According to WC, WMoCo$_2$Al$_4$ (Pmm2) (remark: not the ground state) has a calculated bandgap of 0.0 eV.

According to DFT-PBE, Ru$_2$CoIrSi$_8$ (R3m) (under 6 GPa pressure) has a calculated bandgap of 0.0 eV.

According to r2SCANh, GeSi$_2$ (P3m1) (-3% [0001] uniaxial strain, lateral dimensions fixed) has a calculated bandgap of 0.9 eV.

According to DFT-PBEsol, rock-salt ZrC (Fm-3m) (+4.5% uniaxial strain along [001]) has a calculated bandgap of 0.0 eV.